According to HSE06, Nb3Ir in Pm-3n (-1.2% biaxial strain in the (111) plane) has a computed E_g of 0.00 eV. Experiment gives unstrained Nb3Ir (A15, Pm-3n) a band gap of 0 eV (a metal, no gap).
According to HSE12s, Y₂Pt₂O₅ in P4₂/m, tetragonal has a computed E_g of 3.57 eV.
According to LDA, AgCu₂BiSe₄ in I4̄2m, tetragonal has a computed E_g of 0.00 eV.
According to GW (G₀W₀@PBE), TiGeO4 in I-4m2 has a computed E_g of 4.39 eV.
At the HSE06 level, Ag₂HgSnSSe₃ in Cm, monoclinic shows a computed E_g of 0.45 eV.
At the LDA level, C16H4Cl4N4 in P-1 shows a computed E_g of 1.53 eV.
According to r2SCAN, B2 NiMn (-2% axial strain in the [001] direction) has a computed E_g of 0.00 eV. When unstrained NiMn (L1_0, P4/mmm) is measured, the band gap is 0 eV (a metal, no gap).
At the BEEF-vdW level, MgFePd₆ in I4mm, tetragonal shows a computed E_g of 0.00 eV.